Computed values

When triclinic K2 Mo2 O7 in #2 is calculated with r2SCAN+U, the magnetization M is 0.00 μB per atom. When rhombohedral Al1 Fe4 Si3 in #146 is calculated with r2SCAN meta-GGA, the magnetization M is 0.68 μB per atom. When B2 DyZn is calculated with r2SCAN meta-GGA (remark: 4f moments left out), the magnetization M is 0.00 μB per atom. When tetragonal Mn4 N3 in #139 is calculated with r2SCAN meta-GGA, the magnetization M is 0.11 μB per atom. When cubic Ir1 Sb1 Te1 in #198 is calculated with r2SCAN meta-GGA, the magnetization M is 0.00 μB per atom. When trigonal Co1 Fe1 Ga1 in #164 is calculated with r2SCAN meta-GGA, the magnetization M is 1.31 μB per atom. When MnTiO3-I is calculated with HSE06 hybrid DFT, the magnetization M is 0.00 μB per atom. We ran r2SCAN+rVV10 on cubic Na2 P1 Rb1 in #225 and found that its magnetization M is 0.00 μB per atom. We ran r2SCAN meta-GGA on tetragonal Ga3 Ir1 in #136 and found that its magnetization M is 0.00 μB per atom. When rutile MnF2 in #136 is calculated with r2SCAN+U, the magnetization M is 0.00 μB per atom. When CuZn3InS5 in P1 is calculated with r2SCAN meta-GGA, the magnetization M is 0.00 μB per atom. We ran r2SCAN+rVV10 on cubic GeTe in Fm-3m and found that its magnetization M is 0.00 μB per atom. We ran r2SCAN meta-GGA on low-temperature monoclinic BaBiO3 in #14 and found that its magnetization M is 0.00 μB per atom. When Ti2GeO6 in Ibam is calculated with r2SCAN+U, the magnetization M is 0.00 μB per atom. We ran r2SCAN meta-GGA on tetragonal Cl2 Na4 O1 in #139 and found that its magnetization M is 0.00 μB per atom. When ScIr2Sn2 in Pmmn is calculated with r2SCAN meta-GGA, the magnetization M is 0.00 μB per atom. When triclinic Ca1 Fe1 La1 O6 Sb1 in #1 is calculated with r2SCAN+U, the magnetization M is 0.00 μB per atom. We ran r2SCAN meta-GGA on Zr5TiN6 in P63/mcm and found that its magnetization M is 0.00 μB per atom. We ran r2SCAN meta-GGA on orthorhombic Ni1 P1 Sc1 in #62 and found that its magnetization M is 0.00 μB per atom. When monoclinic Ba1 Mg3 N4 Ti1 in #8 is calculated with r2SCAN meta-GGA, the magnetization M is 0.00 μB per atom. We ran r2SCAN meta-GGA on tetragonal Au1 Cu1 Sn1 in #139 and found that its magnetization M is 0.00 μB per atom. When monoclinic Ag2 Ga2 S1 Se3 in #5 is calculated with HSE06 hybrid DFT, the magnetization M is 0.00 μB per atom. We ran r2SCAN meta-GGA on orthorhombic La2 Ni1 Sn6 in #38 and found that its magnetization M is 0.00 μB per atom. When tetragonal Ir5 Y6 in #139 is calculated with r2SCAN meta-GGA, the magnetization M is 0.00 μB per atom.